| Formula | Space group | Method | K0 [GPa] |
|---|---|---|---|
| CaSnTe2 | P4/mmm | DFT-LDA | 49 |
| monoclinic YNbO₄ | - | SevenNet-0 (machine-learned potential) | 130 |
| orthorhombic LuAlTa₂O₈ | Immm | DFT (PBEsol) | 199 |
| monoclinic PtNiGeSi | P2₁/m | PET-OMat-S (machine-learned potential) | 146 |
| monoclinic YSc₄N₅ | C2/m | DFT (PBE) | 186 |
| monoclinic Mg₄Zn₃O₇ | C2/m | rigid-ion Morse (force field) | 177 |
| cubic MgCdIn₄O₈ | F-43m | DFT (PBEsol) | 141 |
| monoclinic ordered Cd₀.₂₅Zn₀.₇₅O | Cm | SevenNet-0 (machine-learned potential) | 122 |
| Ca8Bi3SbO2 | Amm2 | SevenNet-0 (machine-learned potential) | 42 |
| monoclinic Al₄Ga₈C₃ | C2 | SevenNet-l3i5 (machine-learned potential) | 54 |
| tetragonal Fe₂Co₃Ga | P4/mmm | PET-OMat-S (machine-learned potential) | 174 |
| AlB2-type YB₂ | - | DFT (PBEsol) | 173 |
| monoclinic ScTaS₆ | Pm | DFT-LDA | 56 |
| rhombohedral Al₄Ni₃Ag | R-3m | SevenNet-0 (machine-learned potential) | 132 |
| rhombohedral InGa₂Al₂Sb₅ | R3m | PET-OMat-S (machine-learned potential) | 43 |
| rhombohedral Al₂NP | R3m | PET-OMat-S+D3(BJ) (machine-learned potential) | 116 |